Simulation summary

Within DFT (LDA), HgZn5S3Te3 (P3m1) is found to have a computed electronic gap between occupied and empty levels of 0.000 eV.
Within mBEEF, CdAl17Mn6Si2 (Cm) is found to have a computed electronic gap between occupied and empty levels of 0.000 eV.
Within DFT (r2SCAN), a neutral P-site vacancy in SnCdPAs (P1) (32-atom supercell) (remark: doubtful: the moment doesn't fit the electron count, so bands are partly filled on this k-mesh) is found to have a computed electronic gap between occupied and empty levels of 0.000 eV.
A neutral Nb-site vacancy (site 4 of 4) in Nb2TaP3 (Cm) (48-atom supercell) was studied in DFT (PBEsol) (remark: doubtful: it relaxed to a cell whose proportions differ from the given one's by over 8%), where its computed electronic gap between occupied and empty levels equals 0.000 eV.
Within hybrid DFT (HSE06), Ta substituting for Sn (5-fold site) in ZrSnS2Se2 (Cm) (1 in 4) is found to have a computed electronic gap between occupied and empty levels of 0.000 eV.
A Ga-for-Pb substitution in Sn2CdPbTe4 (P2/m) (1/4 substitution) was studied in hybrid DFT (HSE06), where its computed electronic gap between occupied and empty levels equals 0.000 eV.
An Al-for-Si substitution (next to 2 Ge and 2 Si) in Sn2Ge7Si3 (Cm) (x_Al = 16.7%) was studied in r2SCAN+D3(BJ)-ATM, where its computed electronic gap between occupied and empty levels equals 0.000 eV.
An O-for-Si substitution in hexagonal MoSi2 (1/18 substitution) was studied in hybrid DFT (HSE06), where its computed electronic gap between occupied and empty levels equals 0.000 eV.
Within r2SCAN+D3(BJ)-ATM, a Se-for-Br substitution in YHBrI (P6_3mc) (1/8 substitution) is found to have a computed electronic gap between occupied and empty levels of 0.000 eV.
Within HSEsol, a neutral O vacancy (site 2 of 2) in MgV2ZrO6 (R3) (40-atom cell) is found to have a computed electronic gap between occupied and empty levels of 0.960 eV, a total spin moment per cell of 16 μB and a largest single-site spin moment (m_max) of 1.734 μB.
Within TASK, I substituting for S (site 1 of 3) in In2Ga2S3Te (P3m1) (1 in 12) is found to have a computed electronic gap between occupied and empty levels of 0.000 eV.
Within hybrid DFT (HSE06), W substituting for Ge (site 1 of 2) in GeSe2 (Fdd2) (1 in 12) is found to have a computed electronic gap between occupied and empty levels of 1.141 eV.
N substituting for O (2-fold site) in MnSeO4 (Pnma) (3.12% N) was studied in DFT (PBEsol) (remark: not the ground state), where its computed electronic gap between occupied and empty levels equals 0.000 eV.
Within HSE06+D3(BJ), Zn substituting for W in 2H-WS2 (P63/mmc) (1 in 8) is found to have a computed electronic gap between occupied and empty levels of 0.000 eV and a largest single-site spin moment (m_max) of 0.345 μB.
Within DFT (LDA), a neutral Te vacancy in Pb2Sn2Se3Te (Pmmm) (32-atom cell) is found to have a computed electronic gap between occupied and empty levels of 0.000 eV.
I substituting for Br in H4CoO2Br2 (C2/m) (1 in 6) was studied in r2SCAN0, where its computed electronic gap between occupied and empty levels equals 5.203 eV, its total spin moment per cell equals 9 μB and its largest single-site spin moment (m_max) equals 2.659 μB.
A Cr-for-Si substitution in rutile-type SiO2 (1/16 substitution) was studied in v2-sregTM, where its computed electronic gap between occupied and empty levels equals 0.576 eV.
As substituting for Si in Mg2SiO4 (P-3m1) (1 in 6) was studied in DD-PBE0, where its computed electronic gap between occupied and empty levels equals 3.572 eV, its total spin moment per cell equals 1 μB and its largest single-site spin moment (m_max) equals 0.308 μB.
Within hybrid DFT (HSE06), a Sb-for-S substitution in Ga2S2Te (I4_1md) (1/12 substitution) is found to have a computed electronic gap between occupied and empty levels of 0.000 eV.
Within DFT (r2SCAN), a Sb-for-Ge substitution in HgCuAgGeTe4 (I-4) (1/4 substitution) is found to have a computed electronic gap between occupied and empty levels of 0.000 eV.
Within hybrid DFT (HSE06), a neutral N vacancy (site 2 of 2) in In6N2PAs3 (P1) (24-atom cell) is found to have a computed electronic gap between occupied and empty levels of 0.000 eV.
Within r2SCAN+D3(BJ)-ATM, a neutral In-site vacancy (next to 4 As) in In5As4Sb (Cm) (30-atom supercell) is found to have a computed electronic gap between occupied and empty levels of 0.000 eV.
Within DSH, an As-for-S substitution (site 1 of 3) in Hf2S3Se (P3m1) (1/12 substitution) is found to have a computed electronic gap between occupied and empty levels of 0.000 eV.
Within DFT (r2SCAN), a Sb-for-Ge substitution (next to 1 Se) in Ge4SeTe3 (Pmc2_1) (x_Sb = 6.25%) is found to have a computed electronic gap between occupied and empty levels of 0.000 eV.